First-principles data

When the Ni-Sn pair (Ni_i–Sn_Si) in diamond cubic silicon in No. 227 (charge +1, spin 1/2, about Cs symmetry, nucleus: Ni with 5 Si at 2.26 to 2.38 Å and 1 Sn at 2.52 Å, part of the defect and with the most spin) is calculated with PBEsol on HSE06 geometries (remark: not checked against measurements; sensitive to the k-mesh), the NQCC of ⁶¹Ni is 3.48 MHz.

We ran ωB97M-V//r2SCAN+rVV10 on the reaction GeH4(g) → GeH3* + H* (dissociative adsorption; GeH3 goes to the Al atom and H to the N atom) at two top atoms that face each other across a trough (bare Al and bare N) on clean (10-10) surface of AlN (1.23 nm² surface cell) (remark: r2SCAN+rVV10 missed its lab check on barriers) and found that its energy barrier measured from the adsorbed state is 0.55 eV, its saddle-point energy relative to the separated reactants is -0.02 eV and its Ea,rev is 1.91 eV.

We ran DFT (PBEsol) on Si substituting for Co at the coincidence interface of B20 CoSi(001) with TiN(001) (one antisite atom per 0.77 nm², matched at 4:9 surface cells, rotated by 0°, TiN strained by -2.4% and -2.4%) (remark: not checked against measurements; an idealized interface, with no sites tried inside the TiN; the interface was relaxed in a higher electronic state) and found that its lowest segregation energy, referenced to a substitutional site in bulk CoSi (negative values favour segregation) is -1.77 eV.

When the F-Mn pair (F_i–Mn_Ga) in wurtzite gallium nitride (charge 0, spin 3/2, about Cs symmetry, nucleus: Ga with 4 N at 1.94 to 1.98 Å, 3.22 Å from the atom with the most spin) is calculated with PBEsol on HSE06 geometries, the ⁶⁹Ga nuclear quadrupole coupling eQV_zz/h is 8.79 MHz and the site spin magnetisation (Voronoi-cell integration) is 0.013 electrons.

We ran PBEsol ΔSCF on r2SCAN+rVV10 geometries on an N atom (in C5H16NSi2; bonded to H and 2 Si, and to Si of the surface; donating an H bond to N) of reacted SiMe3(NHSiMe3) (split into C5H16NSi2 (on N and Si) and CH3 (on Si)) on bare (0001) β-Si3N4 (coverage 0.67 × 10¹⁴ cm⁻²) (remark: its lab check passed, but had no case like this; the surface is metastable, as it has a lower form; other products may be lower) and found that its N 1s binding energy (referenced to the vacuum level of the adsorbate-free surface, calibrated to one measured line) is 404.57 eV and its N 1s chemical shift referenced to the substrate's own N 1s line is 1.75 eV.

When the dissociation of adsorbed SiH3CH3 into adsorbed SiH2CH3 and adsorbed H on the Si-terminated (011) surface of PtSi (b < a < c setting) precovered with 17.7 Pt per nm² (surface cell area 1.58 nm²) is calculated with rev-vdW-DF2 (remark: not checked against measurements; an adsorbed state may be short-lived; it may split as it lands), the reaction energy E_rxn, non-interacting separate adsorbates is -1.15 eV.

We ran CCSD(T)//ωB97X-D3(BJ) on the gas-phase dissociative ionization e⁻ + Nb(NtBu)(OH) → Nb(OH)⁺ + NtBu + 2 e⁻ (remark: not checked against measurements; a ground state's spin is unsure) and found that its 0 K thermochemical threshold energy is 12.12 eV.

When the HCOO adsorbate on Ru(10-15) precovered with acetylacetonate (acac) at an areal density of 1.8 nm⁻² (1.69 nm² cell, acac: acetylacetonate) is calculated with optB88-vdW//rev-vdW-DF2 (remark: the same calculation in rev-vdW-DF2 missed its lab check on clean surfaces), the formation energy taking H2O(g), CH4(g) and H2(g) as reference states is -0.20 eV.

When an O atom (bonded to 3 Ga; 3.01 Å from the defect) at an O vacancy holding one H (charge +1; as H on metal; the missing O was bonded to 3 Ga; nearest metals Ga at 1.9 Å, Ga at 2.1 Å, Ga at 2.4 Å, Ga at 3.4 Å and Ga at 3.6 Å) in amorphous In-Ga oxide (In:Ga = 1:5) is calculated with r2SCAN meta-GGA (remark: not checked against measurements; a learned potential made the glass; includes a lasting rearrangement of the glass; without the cell's charged background, about 0.2 eV higher per unit of positive charge; with the core hole its sign may differ), the initial-state oxygen 1s core-electron binding energy minus its mean value in the film without defects is -0.39 eV and the defect-induced initial-state shift in the O 1s binding energy of the same atom is -0.60 eV.

We ran r2SCAN ΔSCF on r2SCAN+rVV10 geometries on a surface Mo atom (bonded to 10 Mo, and to Si of the adsorbate; 0.1 Å above the adsorbate-free surface's top heavy atom) beside reacted SiI4 (split into Si (on Mo) and 4 × I (on Mo)) on clean Mo(110) (coverage 0.89 × 10¹⁴ cm⁻²) (remark: its lab check passed, but had no case like this; other products may be lower) and found that its EB(Mo 3d5/2) (EF = 0, calibrated to one experimental line) is 227.80 eV, its Mo 3d5/2 chemical shift referenced to the substrate's own Mo 3d5/2 line is -0.10 eV, its ΔBE_initial(Mo 3d5/2) vs. substrate peak is 0.01 eV and its final-state term of ΔEB(Mo 3d5/2) relative to the substrate peak is -0.11 eV.

When an Ar interstitial in hexagonal tungsten carbide in No. 187 (minimum-energy configuration, Ar_C plus kicked-out C, Ar coordination 6 W + 9 C, off-lattice host C) is calculated with r2SCAN meta-GGA, the partial charge on argon from Bader analysis is -0.41 e and the V_Bader(Ar) is 11.8 Å3.

When a Hf atom (bonded to 1 H at 1.90 Å and 7 O at 2.02 to 2.54 Å; bonded to the added H; 0.8 Å into the orthorhombic Hf0.5Zr0.5O2 from the interface) at an O vacancy with added 2 H (charge 0; 0.9 Å into the orthorhombic Hf0.5Zr0.5O2 from the interface) in a stack of orthorhombic Hf0.5Zr0.5O2(100) on amorphous SiO2 is calculated with HSE06 ΔSCF (remark: atoms' shifts narrowly missed their lab check; one small model of the interface; the alloy is an ordered stand-in; the frozen core made Hf's shifts 21% too large in test molecules), the Hf 4f CLS referenced to the mean line inside the orthorhombic Hf0.5Zr0.5O2 without the defect is 0.32 eV.

When a free-standing (100) film of 5 cation layers cut from tetragonal (P42/nmc) HfO2 (indexed on a 3.6 × 3.6 × 5.2 Å cell, bare) is calculated with PBEsol on r2SCAN+rVV10 geometries (remark: not checked against measurements; it may have no barrier to the lower form; only metastable), the surface energy γ (mean of both faces) is 1.61 J/m², the energy above the bulk monoclinic (P21/c) polymorph is 872.5 meV per cation and the magnitude of the vacuum-level step across the film is 0.00 eV.

When the etch step CHF3(g) → CHF2 (on 1 P) + F (on 1 Ga) (CHF3 breaking its C-F bond) on unpassivated GaP(110) surface (1.25 nm² surface cell) is calculated with r2SCAN+rVV10, the r(F-C) at the TS, bond broken is 1.91 Å and the lower bound on the imaginary frequency of the transition state is 532 cm⁻¹.

We ran LAK on r2SCAN geometries on MgZnO2 (Pmc2₁) with Mo replacing 3.12% of the Zn atoms, a dopant density of 6.6×10²⁰ cm⁻³ (ordered alloy, periodic array of neutral dopants, at the undoped r2SCAN lattice, site symmetry 1, no spin-orbit coupling) (remark: not checked against measurements; another form is close in energy, and other methods may prefer it; one dopant per cell can't show mixed charge states) and found that its free electrons per dopant is 1.

When an isolated Ni adatom at the A-type step (square microfacet) of Pt(111) is calculated with DFT (PBEsol) (remark: the same calculation in r2SCAN+rVV10 missed its lab check on barriers), the activation energy for adatom hopping on the upper terrace is 0.239 eV, the E_hop for descent over the step (from the upper edge) is 0.483 eV, the Schwoebel barrier for hopping over the step edge (descent saddle less terrace saddle) is 0.132 eV, the energy barrier for an adatom at the upper step edge to descend by exchange with a step-edge atom is 0.448 eV and the ESB for descent by exchange (descent transition state relative to terrace transition state) is 0.096 eV.